Simulation summary

At the DFT (r2SCAN) level, rock-salt GaN shows an E − EWZ of 467.9 meV per atom.

According to DFT-LDA, an ultrathin sheet of TiPt2S2Se4 (-1% uniaxial strain along the shortest lattice vector) (remark: doubtful) has an ionisation energy of 5.73 eV.

According to DFT (PBEsol), Sn2Si3Ge5 [I-4m2, No. 119] has a shear modulus (VRH average) of 43.21 GPa, a Young's modulus E in the Hill approximation of 106.9 GPa, an elastic tensor component C11 of 132.6 GPa, an elastic tensor component C12 of 24.27 GPa, an elastic tensor component C13 of 46.26 GPa and an elastic tensor component C33 of 112.1 GPa.

According to DFT (PBEsol), HfZrNi2Al2 [Amm2, No. 38] (biaxial ε∥ = +1%, (001) plane) has a lattice parameter a of 6.929 Å, a length of lattice vector b of 11.95 Å, a lattice parameter c of 6.768 Å, a ρ of 7.845 g cm⁻³, a ⟨dNN⟩ of 2.549 Å and a shortest Zr nearest-neighbour distance of 2.690 Å.

According to HSE06@PBE, Si5GeN8 [Pm, No. 6] (uniaxially strained by +2.4% along [010]) has a calculated bandgap energy of 5.13 eV.

According to MACE-MPA-0 (machine-learned potential), Li2MgPb [Fm-3m, No. 225] (using the Li2CdPb cell parameters) has a bulk modulus K of 23 GPa.

According to WC, Pb2ZrTiO6 [P4/mmm, No. 123] (remark: doubtful: it includes the strain energy of another functional's geometry) has an E_form of -2.58 eV atom⁻¹.

According to DFT (r2SCAN), Ti6GaSb [P-6m2, No. 187] (pressurized to 10 GPa) has an electronic DOS in a window of about ±0.2 eV centered on the Fermi energy of 0.878 states/eV per atom.

At the rev-vdW-DF2 level, Ga2NP [P-6m2, No. 187] shows a ρ of 3.778 g cm⁻³, a ⟨dNN⟩ of 2.095 Å, a lattice parameter a of 3.629 Å, a lattice parameter c of 7.108 Å and a mean distance between the gallium site and the 3 closest atoms of 2.095 Å.

At the DFT (PBEsol) level, MgCd2ZnO4 [Pm, No. 6] shows a bulk modulus K of 109 GPa.

At the PET-OMat-S (machine-learned potential) level, CoPt3Si4 [Pm, No. 6] shows an E_form of -0.64 eV atom⁻¹.

According to DFT-LDA, Sb4SeTe5 [P1] (-0.5% biaxial strain in the (010) plane) has a strain energy of 0.313 meV per atom and a mean biaxial stress (tension positive) of -0.331 GPa.